Simulation summary

Compound & System & Theory & Remark & Result \\
\hline
a-Ga-Zn-O (cation ratio Ga:Zn = 1:1) & O atom (bonded to 2 Ga and 2 Zn; 2.79 Å from the defect) at an O vacancy holding one H (charge -1; as H on metal; the missing O was bonded to 3 Ga; nearest metals Ga at 1.8 Å, Ga at 1.9 Å, Ga at 2.3 Å, Zn at 3.1 Å and Zn at 3.2 Å) & r2SCAN & such values missed their lab check; a learned potential made the glass; metals trap two of the electrons, and in HSE06 such forms are almost never as stable as charge +1 & quadrupole coupling C_Q of ¹⁷O -2.46 MHz; field-gradient asymmetry η 0.39 \\
a-InGaZnO4 & O atom (bonded to 3 In and 1 Ga; 3.70 Å from the defect) at interstitial H (charge -1; as a hydroxyl; nearest metals Ga at 2.4 Å, Ga at 2.5 Å, Ga at 2.7 Å, In at 2.8 Å and Ga at 2.9 Å) & LAK on r2SCAN geometries & such values missed their lab check; a learned potential made the glass; it may ionize in a larger cell; metals trap two of the electrons, and in HSE06 such forms are almost never as stable as charge +1 & quadrupole coupling C_Q of ¹⁷O -2.34 MHz \\
amorphous phase of In-Ga-Zn-O with 4:2:3 cation stoichiometry & O atom (bonded to 2 In and 2 Zn; 3.33 Å from the defect) at an O vacancy (charge 0; the missing O was bonded to 2 In and 2 Zn; nearest metals In at 1.7 Å, In at 2.2 Å, Zn at 2.2 Å, Zn at 2.6 Å and In at 3.4 Å) & HSE06 on r2SCAN geometries & such values missed their lab check; a learned potential made the glass; the sign means little, as η is near 1 & quadrupole coupling C_Q of ¹⁷O 0.58 MHz \\
a-Ga2O3 & O atom (bonded to 3 Ga; 3.73 Å from the defect) at an O vacancy (charge +2; the missing O was bonded to 3 Ga; nearest metals Ga at 2.0 Å, Ga at 2.1 Å, Ga at 2.7 Å, Ga at 3.0 Å and Ga at 3.0 Å) & LAK on r2SCAN geometries & such values missed their lab check; a learned potential made the glass & quadrupole coupling C_Q of ¹⁷O -5.19 MHz \\
a-In-Zn-O (cation ratio In:Zn = 5:1) & O atom (bonded to 3 In and 1 Zn at 1.99 to 2.27 Å), defect-free, melt-quenched sample 2 & HSE06 on r2SCAN geometries & such values missed their lab check; a learned potential made the glass & quadrupole coupling C_Q of ¹⁷O 2.25 MHz \\
amorphous phase of In-Ga-Zn-O with 1:3:6 cation stoichiometry & O atom (bonded to 1 In, 1 Ga and 2 Zn; 2.82 Å from the defect) at an O vacancy holding two H (charge 0; as two H on metals; the missing O was bonded to 1 In, 1 Ga and 2 Zn; nearest metals Ga at 1.8 Å, Zn at 1.8 Å, Zn at 2.5 Å, In at 2.9 Å and Zn at 3.5 Å) & HSE06 on r2SCAN geometries & such values missed their lab check; a learned potential made the glass; includes a lasting rearrangement of the glass & quadrupole coupling C_Q of ¹⁷O 2.77 MHz \\
amorphous phase of In-Ga-Zn-O with 1:1:2 cation stoichiometry & O atom (bonded to 2 In and 1 Ga; 3.39 Å from the defect) at an O vacancy (charge +2; the missing O was bonded to 2 Ga and 1 Zn; nearest metals Ga at 2.1 Å, Zn at 2.4 Å, Zn at 3.1 Å, Ga at 3.2 Å and Zn at 3.5 Å) & HSE06 on r2SCAN geometries & such values missed their lab check; a learned potential made the glass & quadrupole coupling C_Q of ¹⁷O 5.57 MHz \\
amorphous phase of In-Ga-Zn-O with 3:1:1 cation stoichiometry & O atom (bonded to 4 In and 1 Zn; 3.76 Å from the defect) at interstitial H (charge -1; as a hydroxyl; nearest metals Zn at 2.3 Å, Zn at 2.4 Å, Ga at 2.5 Å, Ga at 2.6 Å and In at 2.6 Å) & r2SCAN & such values missed their lab check; a learned potential made the glass; it may ionize in a larger cell; metals trap two of the electrons, and in HSE06 such forms are almost never as stable as charge +1 & quadrupole coupling C_Q of ¹⁷O -2.55 MHz; field-gradient asymmetry η 0.68 \\
amorphous phase of In-Ga-Zn-O with 1:3:2 cation stoichiometry & O atom (bonded to 2 Ga and 2 Zn; 2.75 Å from the defect) at an O vacancy (charge +2; the missing O was bonded to 1 In and 2 Ga; nearest metals Ga at 2.3 Å, In at 2.3 Å, Ga at 2.8 Å, Ga at 3.2 Å and Ga at 3.2 Å) & LAK on r2SCAN geometries & such values missed their lab check; a learned potential made the glass & quadrupole coupling C_Q of ¹⁷O -2.35 MHz \\
amorphous In-Zn oxide (In:Zn = 1:1) & O atom (bonded to 2 In and 1 Zn; 3.30 Å from the defect) at interstitial H (charge -1; as H on metal; nearest metals Zn at 1.7 Å, In at 1.9 Å, Zn at 2.5 Å, Zn at 3.2 Å and In at 3.3 Å) & r2SCAN & such values missed their lab check; a learned potential made the glass; usually not the lowest form at this charge & quadrupole coupling C_Q of ¹⁷O 5.53 MHz; field-gradient asymmetry η 0.72 \\
amorphous In-Ga-Zn oxide (In:Ga:Zn = 5:1:6) & O atom (bonded to 2 In and 2 Zn; 3.94 Å from the defect) at interstitial H (charge +1; as a hydroxyl; nearest metals Zn at 2.6 Å, Zn at 2.6 Å, In at 2.6 Å, Zn at 2.8 Å and Zn at 2.8 Å) & r2SCAN & such values missed their lab check; a learned potential made the glass; includes a lasting rearrangement of the glass & quadrupole coupling C_Q of ¹⁷O -1.98 MHz; field-gradient asymmetry η 0.31 \\
amorphous In-Zn oxide (In:Zn = 1:3) & O atom (bonded to 2 In and 2 Zn; 3.44 Å from the defect) at an O vacancy (charge +2; the missing O was bonded to 1 In and 3 Zn; nearest metals Zn at 2.0 Å, Zn at 2.3 Å, In at 2.6 Å, Zn at 2.7 Å and Zn at 3.3 Å) & LAK on r2SCAN geometries & such values missed their lab check; a learned potential made the glass & quadrupole coupling C_Q of ¹⁷O -1.75 MHz \\
amorphous phase of In-Ga-Zn-O with 1:1:4 cation stoichiometry & O atom (bonded to 1 Ga and 3 Zn at 1.85 to 2.42 Å), defect-free, melt-quenched sample 4 & HSE06 on r2SCAN geometries & such values missed their lab check; a learned potential made the glass & quadrupole coupling C_Q of ¹⁷O 2.69 MHz \\
a-In-Ga-O (cation ratio In:Ga = 2:1) & O atom (bonded to 3 In and 1 Ga; 3.51 Å from the defect) at interstitial H (charge +1; as a hydroxyl; nearest metals Ga at 2.5 Å, Ga at 2.6 Å, In at 2.7 Å, In at 2.8 Å and In at 2.9 Å) & LAK on r2SCAN geometries & such values missed their lab check; a learned potential made the glass & quadrupole coupling C_Q of ¹⁷O -3.12 MHz \\
amorphous In-Ga-Zn oxide (In:Ga:Zn = 2:1:1) & O atom (bonded to 1 Ga and 3 Zn; 3.51 Å from the defect) at an O vacancy holding one H (charge +1; as H on metal; the missing O was bonded to 1 In, 1 Ga and 1 Zn; nearest metals Zn at 1.7 Å, In at 2.1 Å, Ga at 2.5 Å, Ga at 3.0 Å and Zn at 3.6 Å) & r2SCAN & such values missed their lab check; a learned potential made the glass; includes a lasting rearrangement of the glass & quadrupole coupling C_Q of ¹⁷O 3.01 MHz; field-gradient asymmetry η 0.64 \\
amorphous phase of In-Ga-Zn-O with 4:1:1 cation stoichiometry & O atom (bonded to 2 In and 2 Ga; 3.11 Å from the defect) at an O vacancy (charge 0; the missing O was bonded to 2 In and 2 Ga; nearest metals Ga at 1.5 Å, Ga at 1.7 Å, In at 2.3 Å, In at 2.4 Å and Ga at 3.4 Å) & HSE06 on r2SCAN geometries & such values missed their lab check; a learned potential made the glass; the structure isn't a minimum in HSE06 & quadrupole coupling C_Q of ¹⁷O 1.55 MHz \\